DFT results

[r2SCAN+rVV10] non-crystalline SiO2 with 4.1 surface OH groups per square nanometer, HfCl4 adsorbed on a full inhibitor layer of trimethoxy(propyl)silane (bound by Si(nPr)(OMe)3 + H* → SiC5H13O2* + CH4O; 2.8 per nm²), less one molecule per cell,, surface cell area 1.45 nm² (remark: not checked against measurements; one patch of a glass that a learned potential made; the slab has a lower form): E_ads of the molecule (negative = bound) = -1.26 eV
[LAK on r2SCAN geometries] amorphous InGaZnO4 (cooled at 270 K/ps), O atom (bonded to 2 In and 1 Zn; to 3 In and 2 Zn without the defect; 3.19 Å from the defect) at an O vacancy (charge +2; the missing O was bonded to 3 In and 1 Zn; nearest metals In at 1.8 Å, Zn at 2.2 Å, In at 2.4 Å, In at 2.6 Å and Zn at 3.3 Å) (remark: such values missed their lab check; a learned potential made the glass; includes a lasting rearrangement of the glass): ¹⁷O C_Q = 3.02 MHz